Calculated properties

crystal  symmetry  system  theory  c-axis κ_lat at 300 K from first-principles Boltzmann transport (r²SCAN) [W m-1 K-1]
Mg2Cd2TeSe3  Cm  temperature: 300  r²SCAN+rVV10  4.33
ScGaO3  C2/m  temperature: 300  r2SCAN  17.94
Ga4SnSb2Te  I-4  temperature: 300  r²SCAN+rVV10  12.50
Sr3AlO4F  I4/mcm  temperature: 300  r²SCAN+rVV10  2.26
Mg3ZnSe4  Pmn21  temperature: 300  r2SCAN  12.61
lanthanum stannate pyrochlore  -  temperature: 300  r2SCAN  7.46
Al4SiC4  Pnma  temperature: 300  r²SCAN+rVV10  18.58
AgAuO2  C2/m  temperature: 300  r2SCAN  6.11
Mg3Se2S  P-3m1  temperature: 300  r2SCAN  4.66
ordered Mg0.8Zn0.2Se  Cmc2_1  temperature: 300  r2SCAN  13.96
LiHgVO4  Cmcm  temperature: 300  r²SCAN+rVV10  3.66
Zr3SnO8  P1  temperature: 300, grain: 20  r2SCAN  6.00